Computed values

| Crystal | Symmetry | System | Theory | Remark | Substitution energy [eV] |
|---|---|---|---|---|---|
| S2Se4Sn3 | P3m1 | Nb replacing Sn (NbSn) (site 2 of 3), 1 in 12 | PBE+D3(BJ) | doubtful | -1.2 |
| HfS4Sn | P-3m1 | Bi replacing Hf (BiHf), 1 in 4 | optB88-vdW | doubtful: it includes the strain energy of another functional's geometry | 5.1 |